Task: estimate the r2SCAN+rVV10 result for Hf(NMe2)4 on the clean Mo(110) surface (coverage 0.89 per nm², intact).
Answer: shortest bond from adsorbate Hf to surface Mo 2.95 Å, shortest bond from adsorbate N to surface Mo 2.30 Å, largest Δd(Hf-N) on adsorption 0.143 Å, largest Δd(C-N) on adsorption 0.026 Å and largest Δd(C-H) on adsorption 0.023 Å